DFT (PBEsol) run on Nd2CuS4 in I4/mmm finished: net magnetic moment μ = 0.85 μB/atom